1. hydroxylated monoclinic HfO2(-111), with 2.3 terminal OH and 2.3 bridging OH per nm², Hf atom (in C2H6HfO2; bonded to 2 O, and to 3 O of the surface) of the adsorbed product of the step O-H* + O-Hf(OMe)3* → (O)2Hf(OMe)2* + MeOH (earlier: Hf(OMe)4 monomer binds at O-H and loses OMe as MeOH), coverage 0.76 per nm²: HSE06 ΔSCF on r²SCAN+rVV10 geometries (remark: its lab check passed, but had no case like this; its calibration, in a metal, may not carry over; the product may have lower forms; less sure for a transition metal in a compound) hafnium 4f7/2 ionisation energy referred to the adsorbate-free surface's vacuum level after calibration against a single measured line 21.09 eV